DFT-PBEsol predicts that orthorhombic Lu$_4$S$_3$O$_4$ (space group Amm2) has a hole mass (harmonic mean over directions) of 0.762 m_e.

DFT-HSE06 predicts that tetragonal AlMg$_2$NaSe$_4$ (space group I-42m) (remark: doubtful) has a hole mass (harmonic mean over directions) of 1.559 m_e.

DFT-PBEsol gives SrCuBiSe3 (space group P21/m) (remark: doubtful) a hole mass (harmonic mean over directions) of 1.156 m_e.

DFT-r2SCAN predicts that orthorhombic ZnCaBaP$_2$ (space group Cmc2$_1$) has a hole mass (harmonic mean over directions) of 0.359 m_e.

PBEsol+SOC predicts that trigonal AlGeP (space group P3m1) has a hole mass (harmonic mean over directions) of 0.149 m_e.

DFT-r2SCAN gives hexagonal Al$_3$As$_2$Sb (space group P6$_3$mc) a hole mass (harmonic mean over directions) of 0.277 m_e.

SCAN+rVV10 predicts that tetragonal SnBe$_2$SiP$_4$ (space group I-4) has a hole mass (harmonic mean over directions) of 0.268 m_e.

DFT-PBEsol gives monoclinic CrSrBaO$_4$ (space group P2$_1$/m) (remark: doubtful) a hole mass (harmonic mean over directions) of 4.234 m_e.

PBEsol+SOC predicts that MnC2O6 (space group R-3) (remark: doubtful) has a hole mass (harmonic mean over directions) of 1.737 m_e.

DFT (LDA) predicts that monoclinic Ca$_3$SrGe$_2$S$_8$ (space group C2) has a hole mass (harmonic mean over directions) of 0.843 m_e.

SG4 predicts that monoclinic Bi$_2$Si$_2$O$_7$ (space group C2/m) has a hole mass (harmonic mean over directions) of 0.895 m_e.

DFT-HSE06 gives monoclinic RaS$_2$ (space group C2/c) a hole mass (harmonic mean over directions) of 1.453 m_e.

rVV10 predicts that a free-standing 2D crystal of monoclinic Pt$_2$SSe$_2$Te (space group P2$_1$) (1L) has a hole mass (harmonic mean over directions) of 0.728 m_e.

LAK gives orthorhombic Ag$_2$SiS$_3$ (space group Cmc2$_1$) a hole mass (harmonic mean over directions) of 0.918 m_e.

r2SCAN+rVV10 gives Mg2AgGaSe2S2 (space group Fmm2) a hole mass (harmonic mean over directions) of 1.829 m_e, a median energy of the optical transitions of 6.491 eV and an energy of mixing from Mg2AgGaS4 and Mg2AgGaSe4 in the I-42m structure of 5.394 meV/atom.

DFT-PBEsol gives rhombohedral VAg$_3$S$_3$Se (space group R3m) a hole mass (harmonic mean over directions) of 0.649 m_e and a median energy of the optical transitions of 3.676 eV.

DFT-r2SCAN predicts that tetragonal Tl$_2$BeGeTe$_4$ (space group I-42m) has a hole mass (harmonic mean over directions) of 0.585 m_e.

r2SCAN+D3(BJ)-ATM+SOC gives monoclinic Al$_2$In$_2$PSb$_3$ (space group Cm) a hole mass (harmonic mean over directions) of 0.135 m_e.

DFT-r2SCAN gives monoclinic Ir$_2$Sb$_2$TeS (space group P2$_1$) a hole mass (harmonic mean over directions) of 0.346 m_e and an energy of mixing from IrSbTe and IrSbS in the P213 structure of 66.38 meV/atom.

DFT-r2SCAN predicts that tetragonal Cu$_4$Y$_4$O$_4$Se$_3$S (space group I4mm) has a hole mass (harmonic mean over directions) of 0.716 m_e and an energy of mixing from YCuOSe and YCuOS in the P4/nmm structure of 1.227 meV/atom.

DFT-HSE06 gives SrTiO3 (space group R3m) (remark: doubtful) a hole mass (harmonic mean over directions) of 1.085 m_e.

r2SCAN+D4 gives a free-standing 2D crystal of monoclinic UB$_2$O$_6$ (space group C2/c) (1L) a hole mass (harmonic mean over directions) of 4.249 m_e.

DFT-PBEsol gives trigonal TlCaSbCl$_6$ (space group P312) a hole mass (harmonic mean over directions) of 1.443 m_e, a shear modulus (Hill average) of 5.60 GPa, a Young's modulus (Hill average) of 15.06 GPa, an elastic constant C11 of 31.39 GPa and an elastic constant C12 of 20.14 GPa.

r2SCAN-L predicts that monoclinic Ga$_2$Al$_2$InBP$_6$ (space group Cm) has a hole mass (harmonic mean over directions) of 0.294 m_e.